{"compound": "cubic perovskite BaNbO3", "space_group": "Pm-3m", "system": "relaxed using the r2SCAN functional", "method": "LAK", "specific Sharvin conductance, (001) plane [×10¹⁵ S/m²]": 0.437, "specific Sharvin conductance, (110) plane [×10¹⁵ S/m²]": 0.500, "specific Sharvin conductance, (111) plane [×10¹⁵ S/m²]": 0.513}
{"compound": "polar orthorhombic (Pca21) ZrO2 with La on 6.25% of the cation sites, Y on 6.25% of the cation sites and compensating vacancies on 3.12% of the O sites", "system": "stress-free, one quasi-random Zr28La2Y2O62 cell, single domain, axis 1 the long one and 3 along the polarization as counted from fluorite", "method": "r²SCAN", "remark": "not checked against measurements; the polar phase is strongly distorted", "elastic stiffness coefficient c11 (Voigt notation) [GPa]": 313, "elastic stiffness coefficient c22 (Voigt notation) [GPa]": 370, "elastic stiffness coefficient c33 (Voigt notation) [GPa]": 371, "elastic stiffness coefficient c23 (Voigt notation) [GPa]": 131, "elastic stiffness coefficient c13 (Voigt notation) [GPa]": 104, "elastic stiffness coefficient c12 (Voigt notation) [GPa]": 133}